Within PBE+D3(BJ), ZrPt3Se8 (space group P2/m) (+0.8% biaxial strain in the (001) plane) is found to have a longest Zr bond length in the first coordination shell of 2.698 Å and a lattice strain perpendicular to the (001) planes of -1.149 %.
ordered Zr0.25Ti0.75Si0.5Ge0.5 (space group Pm) ((010) plane strained biaxially by +1.6%) was studied in r2SCAN, where its longest Zr bond length in the first coordination shell equals 3.038 Å and its lattice strain perpendicular to the (010) planes equals -1.079 %.